Calculated properties

Formula  Symmetry  Case  Method  Remark  Result
hydroxylated α-Al2O3(1-102) slab bearing 4.1 terminal and 4.1 bridged OH per square nanometer of surface  -  band of the Al-O stretch of O bonded to three Al and Hf (mixed with the Al-O stretch of OH bonded to Al; one mode per cell) at the reacting site after the step O-H* + HfCl4 → O-HfCl3* + HCl, lateral cell size 1.2 nm²  rev-vdW-DF2  the product may have lower forms  avg. bond length (stretching bonds) 1.885 Å
CoSi  P213  (100) surface, B20 structure, 17.5 Å slab, relaxed in the 1×1 cell, cut between atomic planes 1.28 Å apart, with Co and Si outermost on both sides, for the Co atom 0.89 Å below the outermost atom  DFT (r2SCAN)  r2SCAN probably overstates the clean faces' magnetism  atomic displacement along the outward surface normal from the bulk-truncated position -0.03 Å; lateral atomic relaxation from the bulk-truncated position 0.07 Å; Bader charge -0.49 e; closest Co-Si contact 2.266 Å; local magnetic moment 0.28 μB
H-passivated Si(100)-2×1 surface made up of H–Si–Si–H dimers  -  band of the Si-H stretch of SiH bonded to three Si (4 modes per cell) at the reacting site after the step Si-H* + MoOCl4 → Si-MoOCl3* + HCl, lateral cell size 1.2 nm²  rev-vdW-DF2  not checked against measurements; the product may have lower forms  surface-normal component of the infrared intensity per cell 5.4 km/mol
reaction Rh(MeCp)(chd)* + O* → Rh(cyclo[C(CH2)CHCHCHCH])(chd)* + OH* on Rh(211) precovered with 7.9 O per nm²  -  1.78 nm² cell, chd: 1,3-cyclohexadiene  optB88-vdW//rev-vdW-DF2  the same calculation in rev-vdW-DF2 missed its lab check on clean surfaces' barriers; the layer rearranges into a higher form than its reference, and a lower one may exist; it binds differently on the clean surface; the clean surface's cell may differ in width  ΔETS relative to the clean surface (gas-phase reference for both) 2.53 eV
2H-MoS2  P63/mmc  F on S's site next to O on S's site, 2H polytype, at the measured lattice, charge +1, C3v symmetry, local vibrational mode: the highest of 3, shared by the defect's F and O  DFT (r2SCAN)  -  vibrational frequency in the harmonic approximation 571 cm^-1; harmonic wavenumber after ¹⁶O → ¹⁸O isotopic substitution of the defect's oxygen 547 cm^-1
amorphous mixed oxide of indium, gallium and zinc in the atomic proportions 3:1:1  -  O atom (neighbours Ga at 1.88 Å (which has 4 O), Ga at 2.09 Å (5 O), In at 2.15 Å (5 O)), pristine, quenched model 6  HSE06 ΔSCF on r²SCAN geometries  not checked against measurements; a learned potential made the glass  O 1s chemical shift in binding energy, referenced to the average of all O sites in the defect-free film -0.35 eV
the gas-phase abstraction Cu(dmap)2 + H → Cu(CH3N(CH3)CH2CH(CH2)O)(dmap) + H2  -  dmap: 1-dimethylamino-2-propoxide  r²SCAN-D4 on a saddle from the learned potential OrbMol-v2  not checked against measurements; DFT didn't confirm this saddle  singlet TS electronic energy with respect to the isolated reactants 129.8 kJ mol⁻¹
the reaction Ti(CH3NCH2)* → Ti* + CH3NCH2* on Si/Ti-terminated C54-TiSi2(131) (axes a < b < c)  -  -  RPBE//rev-vdW-DF2  no saddle was found on the path  barrier along the proposed path, relative to the adsorbed reactant 0.78 eV
monoclinic ZrO2  P21/c  C on O's site next to Ge on Zr's site, charge -1, spin 1/2, on the O site with 4 Zr at a mean 2.21 Å, about C1 symmetry, nucleus: Zr with 6 O at 2.02 to 2.34 Å and 1 C at 2.32 Å, 2.32 Å from the atom with the most spin  hybrid DFT (HSE06)  this charge is never the stable one  Nf↑ − Nf↓ in the atom's PAW sphere 0.001 electrons
gas-phase ligand exchange PtH2(MeCp)(CH3) + BH3 → PtH3(MeCp) + BH2CH3  -  -  transition-state theory with Eckart tunneling on ωB97M-V//ωB97X-D3(BJ)  not checked against measurements  base-10 logarithm of the high-pressure-limit probability of reaction per collision at 100 °C -14.1; base-10 logarithm of the high-pressure-limit probability of reaction per collision at 200 °C -12.0; base-10 logarithm of the high-pressure-limit probability of reaction per collision at 300 °C -10.6; base-10 logarithm of the high-pressure-limit probability of reaction per collision at 400 °C -9.7
vacant O site near the interface of SiO2 on 4H-SiC (0001) and (000-1)  -  3.1 Å into the amorphous SiO2 from interface 1, the Si face, (0001), of 4H-SiC against SiO2, total charge 0, reaction: Si-Si + a free H atom → Si• + H-Si, or a bridge of H  DFT (r2SCAN)  one path at one site in one model; not checked against measurements  reverse energy barrier 1.95 eV
reactant complex (RC) of the protolysis W(OH)Cl4(g) + H2O(g) → W(OH)2Cl3(g) + HCl(g)  -  spin doublet  ωB97X-D3(BJ)  -  tungsten–chlorine distance for the bond that the reaction cleaves 2.32 Å; Mayer bond order for the tungsten–chlorine bond that undergoes cleavage in the reaction 1.03; hydrogen–oxygen distance for the bond that the reaction cleaves 0.97 Å; Mayer bond order for the hydrogen–oxygen bond that undergoes cleavage in the reaction 0.94; W-O bond distance (bond that forms during the reaction) 2.24 Å; Mayer bond order (MBO) of the W–O bond created during the reaction 0.42
AlN(0001) with 75% F coverage relative to the top-layer Al sites  -  Cl atom (bonded to Al, and to Al of the surface) of intact adsorbed AlMe2Cl, adsorbate coverage of 1.00 per nm²  HSE06 ΔSCF on r²SCAN+rVV10 geometries  its lab check passed, but had no case like this; the slab has an unscreened polarization field; the slab's own field lowers the top's lines by roughly 0.55 eV against the substrate's; at best metastable, as a reacted form is lower; a bond of the surface opens  BE(Cl 2p3/2) relative to E_vac of the surface prior to adsorption (single-line experimental calibration) 206.24 eV
SiO2 (amorphous, 4.1 surface OH per nm²)  -  adsorbed atomic N, adsorbate coverage of 0.69 per nm²  r²SCAN on r²SCAN+rVV10 geometries  one small patch, and a learned potential made the glass; the surface is metastable, as it has a lower form; a bond of the surface opens  adsorption-induced vacuum level shift ΔE_vac (relative to the surface without adsorbate) -0.12 eV
interstitial H in amorphous In-Ga-Zn oxide (In:Ga:Zn = 2:2:1)  -  168-atom sample no. 3  HISS + transition-state theory with r²SCAN prefactors  a learned potential made the glass; the activation energy is too high, to judge by measurements  log₁₀ D_eff (cm² s⁻¹) at 100 °C, accounting for trapping in charge state -1, with the Fermi level at the conduction-band minimum -18.9; log₁₀ D_eff (cm² s⁻¹) at 200 °C, accounting for trapping in charge state -1, with the Fermi level at the conduction-band minimum -15.3
Mo(C6H6)2 on Si-terminated hexagonal MoSi2(10-11)  -  -  r²SCAN+rVV10//rev-vdW-DF2  the same calculation in rev-vdW-DF2 missed its lab check on binding energies  ΔG_ads (harmonic approximation, 200 °C, 10 Pa) -0.08 eV; ΔG_ads (harmonic approximation, 300 °C, 10 Pa) 0.16 eV
near-interfacial O_i defect in an a-Al2O3/a-InGaZn4O7 stack  -  d = 0.1 Å from interface 1 into a-Al2O3, bonding: 2 O (q = +2), 2 Al + 3 Zn (q = -2)  HISS  one site in one model; includes a wider rearrangement of the stack; the defect moves or rebonds away from this site; not converged with the cell's size; the same calculation in HSE06 missed its lab check  (0/-2) charge transition level above the VBM of amorphous InGaZn4O7 1.79 eV
gallium nitride  -  defect pair of substitutional Al on the Ga site and substitutional Mg on the Ga site (Al_{Ga}–Mg_{Ga}), charge 0, spin 1/2, about C1 symmetry, nucleus: Ga with 4 N at 1.91 to 1.96 Å, 1.91 Å from the atom with the most spin, the higher in isotropic coupling's size of 2 such  PBEsol on HSE06 geometries  may not be the lowest state of this charge; not fully relaxed; the cell is far too small for this state; not a gapped ground state in this method  ⁶⁹Ga nuclear quadrupole coupling eQV_zz/h -10.0 MHz; atomic spin population (Voronoi partitioning) 0.000 electrons
amorphous mixed oxide of indium, gallium and zinc in the atomic proportions 10:1:1  -  In atom (bonded to 6 O; 3.81 Å from the defect) at interstitial H (charge +1; as a hydroxyl; nearest metals In at 2.4 Å, In at 2.6 Å, In at 2.7 Å, In at 2.8 Å and In at 3.1 Å)  LAK on r²SCAN geometries  such values missed their lab check, which had only other elements; a learned potential made the glass; the sign means little, as η is near 1  ¹¹⁵In C_Q 210 MHz
reaction Ir(CH2CHCHCH2)(Cp)* → Ir(CH2CHCCH2)(Cp)* + H* on Ir(111) precovered with 5.6 CO per nm²  -  simulation cell of 1.61 nm² in the surface plane  optB88-vdW//rev-vdW-DF2  the same calculation in rev-vdW-DF2 missed its lab check on clean surfaces' barriers; the barrier may be too low, as DFT didn't follow the whole path; any barrier to entering the layer is left out; the saddle is mainly another motion than the bond's breaking  apparent activation energy relative to the gas-phase reactant -0.80 eV
RuTi  Pm-3m  Be migration by the vacancy mechanism, on Ru's site, paired with a vacancy of Ru  DFT (r2SCAN)  this method missed its lab check; a structure wasn't relaxed in its final electronic state; an upper bound  diffusion activation energy at constant vacancy concentration 4.15 eV
amorphous mixed oxide of indium, gallium and zinc in the atomic proportions 2:3:1  -  O atom (bonded to 1 In, 1 Ga and 1 Zn; 3.43 Å from the defect) at an O vacancy with one H 2.0 Å away (charge -1; as H on metal; the missing O was bonded to 1 In and 2 Ga; the metals nearest to the vacant site are In at 1.5 Å, Ga at 2.0 Å, Ga at 2.6 Å, Zn at 3.3 Å and Ga at 3.4 Å)  HSE06 on r²SCAN geometries  such values missed their lab check; a learned potential made the glass; it may ionize in a larger cell; metals trap two of the electrons, and in HSE06 such forms are almost never as stable as charge +1  electric quadrupole coupling constant C_Q of the O-17 nucleus 5.62 MHz
CH3C(CH3)NH/Ni2Al3(10-11) (Al-terminated)  -  -  rev-vdW-DF2  -  minimum adsorbate–surface C–Al distance 2.13 Å; minimum adsorbate–surface N–Al distance 1.97 Å; intra-adsorbate C–C bond length 1.53 Å; d_C–N of the adsorbed species 1.52 Å
solid C8H20O2Si (SMILES CC(C)(C)[Si](O)(O)C(C)(C)C)  -  8 formula units per primitive cell of the C2/c molecular crystal  PBE0-D4//rev-vdW-DF2  the same calculation in rev-vdW-DF2 missed its lab check on differences between like compounds  static-lattice sublimation energy 102.6 kJ mol⁻¹; latent heat of sublimation at 298 K, estimated by subtracting 2RT from the static energy 97.6 kJ mol⁻¹; D4 vdW part of the vibrationless sublimation energy 75.1 kJ mol⁻¹